First-principles data

At the optB88-vdW//rev-vdW-DF2 level, the reaction Ni(dmap)* + H* → Ni* + Hdmap* on Ni-terminated δ-Ni2Si(100) (axes b < a < c) (Hdmap: 1-dimethylamino-2-propanol, dmap: 1-dimethylamino-2-propoxide) (remark: this method puts whole depositions too far uphill) shows a reaction energy (each species adsorbed separately) of 0.32 eV.

According to optB88-vdW//rev-vdW-DF2, the elementary step CH₃CH₂CH₃* + * → CH₃CH₂CH₂* + H* on tetragonal MoSi₂(112) with Si termination (remark: not checked against measurements) has a reaction energy (each species adsorbed separately) of -0.75 eV.

According to RPBE//rev-vdW-DF2, Si₂* cracking to 2 atomic Si* on an Al₃Sc(111) slab with an Al/Sc mixed termination (remark: not checked against measurements) has a reaction energy (each species adsorbed separately) of -0.68 eV.

According to RPBE//rev-vdW-DF2, the reaction CH3CH(CH3)OH* → CH3C(CH3)OH* + H* on Ru(0001) (remark: not checked against measurements) has a reaction energy (each species adsorbed separately) of 0.33 eV.

According to r²SCAN+rVV10//rev-vdW-DF2, the reaction Mo(CH2CHCH2)Cp(CO)2* + O* → MoCp(CO)2* + CH2CH(CH2)O* on Mo(321) (remark: this method puts whole depositions too far uphill) has a reaction energy (each species adsorbed separately) of 0.48 eV.

According to r²SCAN+rVV10, the etch step (*O)2(*SiH)SiH + F2(g) → (*O)(*SiH)SiHF + *OF (F2 breaking the Si-O back bond; O inserted in two of its back bonds) on H/Si(100)-(2×1) with H-Si-Si-H dimers (in-plane cell area of 1.18 nm²) (remark: not checked against measurements) has a reaction energy (from the separated reactants to the product) of -1.81 eV.

According to RPBE//r²SCAN+rVV10, the reaction HfCp(OMe)3 → Hf(C5H5)(OMe)2* + OMe* (HfCp(OMe)3 = (cyclopentadienyl)trimethoxohafnium) on clean Co(0001) (supercell area of 0.84 nm²) (remark: not checked against measurements) has a reaction energy (from the separated reactants to the adsorbed products, with the surface annealed) of 0.90 eV.

At the rev-vdW-DF2 level, *AlH(CH₃)₂I + *TaI₄ → *Al(CH₃)₂I + *TaHI₄ on Al-terminated Al₃Ta(110) (remark: this method puts whole depositions too far uphill) shows a reaction energy (each species adsorbed separately) of -0.16 eV.

According to RPBE//r²SCAN+rVV10, the reaction P (second layer) + Si (top layer) → P (top layer) + Si (second layer) (direct exchange between the top two layers; the two bonded atoms swap places directly, with no adatom or vacancy to help) on clean Si(001)-(2×1) surface (surface supercell of 2.36 nm²) (remark: not checked against measurements; a bare dimer is flat rather than buckled in some state) has a reaction energy (to the product, at the best site found) of -0.64 eV.

According to optB88-vdW//r²SCAN+rVV10, the reaction Mo(C6H6)2 → C12H11Mo* + H* (by C-H scission) at a full inhibitor layer of butanethiol (bound by BuSH → C4H9* + S* + ½ H2; 2.7 per nm²) on clean W(110) (supercell area of 1.48 nm²) (remark: not checked against measurements; a structure isn't fully relaxed; the inhibitors move aside, over an unknown barrier) has a reaction energy (from the separated reactants to the adsorbed products) of -0.56 eV.

According to optB88-vdW//rev-vdW-DF2, the reaction Ti(CH3CH(CH3)O)2* → Ti(CH3CH(CH3)O)(CH3C(CH3)O)* + H* on Si-terminated C54-TiSi2(111) (remark: this method puts whole depositions too far uphill) has a reaction energy (each species adsorbed separately) of 0.45 eV.

According to RPBE//rev-vdW-DF2, SiH* → H* + Si* on CO-precovered Rh(111) (7.9 CO/nm²) (A = 1.01 nm²) (remark: not checked against measurements) has a reaction energy (each species adsorbed separately) of 0.27 eV.

At the rev-vdW-DF2//r²SCAN+rVV10 level, the reaction SiH4 → SiH3* + H* on clean Cu(111) (supercell area of 0.88 nm²) (remark: not checked against measurements) shows a reaction energy (from the separated reactants to the adsorbed products) of -0.70 eV.

At the r²SCAN+rVV10 level, the reaction Ru(EtCp)2 → C14H17Ru* + H* (by C-H scission; Ru(EtCp)2 = bis(ethylcyclopentadienyl)ruthenium) at a full inhibitor layer of acetic acid (bound by AcOH + OH* → C2H3O2* + H2O; 5.7 per nm²) on native oxide of Co metal (wurtzite CoO(0001) model, 5.7 bridging OH groups per nm²) (supercell area of 1.40 nm²) (remark: not checked against measurements) shows a reaction energy (from the separated reactants to the adsorbed products) of 1.76 eV.

According to r²SCAN+rVV10//rev-vdW-DF2, the surface dissociation step PH₂* + * → PH* + H* on Al/Rh-terminated RhAl(110) (remark: not checked against measurements) has a reaction energy (each species adsorbed separately) of 0.07 eV.

At the rev-vdW-DF2 level, the reaction SiClI* → SiI* + Cl* on Si-terminated Mo3Si(110) (remark: not checked against measurements) shows a reaction energy (each species adsorbed separately) of 0.14 eV.

At the rev-vdW-DF2 level, the reaction Cu(cyclo[CH2CH2CHCHCH2CHCHCH])(hfac)* → Cu(hfac)* + cyclo[CH2CH2CHCHCH2CHCHCH]* on Al-terminated θ-CuAl2(001) (hfac: hexafluoroacetylacetonate) (remark: this method puts whole depositions too far uphill; a pose with a barely broken bond is lower) shows a reaction energy (each species adsorbed separately) of -0.82 eV.

According to rev-vdW-DF2, the decomposition CH₃CH₂CHCH* → CH₃CHCHCH* + H* over Si-terminated PtSi(011), indexed with b < a < c (remark: not checked against measurements) has a reaction energy (each species adsorbed separately) of -0.66 eV.

According to HSE06-D3(BJ)//r²SCAN+rVV10, the reaction N-H* + MoO2Cl2 → N-MoO2Cl* + HCl at a full inhibitor layer of butylamine (bound by BuNH2 → C4H11N*; 1.7 per nm²) on amorphous Si3N4 with 4.3 NH2 and 4.3 NH per nm² (1.16 nm² cell) (remark: not checked against measurements; its edge-sharing tetrahedra may be unusually reactive; one patch of a glass that a learned potential made; the separated products may be too high; the slab has a lower form) has a reaction energy (from the separated reactants to the separated products) of -0.41 eV.

According to r²SCAN+rVV10//rev-vdW-DF2, the reaction Al(dmap)(CH3)2* → Al(dmap)(CH3)* + CH3* on Al/Ni-terminated NiAl(110) (dmap: 1-dimethylamino-2-propoxide) (remark: this method puts whole depositions too far uphill) has a reaction energy (each species adsorbed separately) of -0.37 eV.

According to HSE06-D3(BJ)//r²SCAN+rVV10, the ligand transfer F* + Si(CH3)4 → CH3* + SiF(CH3)3, which hands CH3 to a top Mg atom (originally bonded to 5 F) on MgF₂ (110) surface (cell area 1.58 nm²) (remark: not checked against measurements; the ligand ends on another atom) has a reaction energy (from the separated reactants to the separated products) of 1.34 eV and a desorption energy of the gaseous product of 0.48 eV.

At the rev-vdW-DF2 level, the reaction cyclo[CCH2CH2CHCCH2CH2CH]* + O* → cyclo[CCH2CH2CHCCHCH2CH]* + OH* on Ir(111) (remark: not checked against measurements) shows a reaction energy (each species adsorbed separately) of -0.13 eV.

According to HSE06-D3(BJ)//r²SCAN+rVV10, the reaction O-H* + Hf(NMe2)4 → O-Hf(NMe2)3* + HNMe2 (Hf(NMe2)4 = tetrakis(dimethylamido)hafnium) at a full inhibitor layer of butanoic acid (bound by nPrCOOH + OH* → C4H7O2* + H2O; 3.4 per nm²) on a-SiO₂ slab with 4.1 surface OH per nm² (supercell area of 1.45 nm²) (remark: not checked against measurements; one patch of a glass that a learned potential made; the slab has a lower form) has a reaction energy (from the separated reactants to the adsorbed products) of -0.34 eV and a reaction energy (from the separated reactants to the separated products) of -0.37 eV.

At the RPBE//rev-vdW-DF2 level, the reaction SiHCl3* → SiHCl2* + Cl* on Si-terminated HfSi(210) (axes b < c < a) (remark: not checked against measurements) shows a reaction energy (each species adsorbed separately) of -0.94 eV.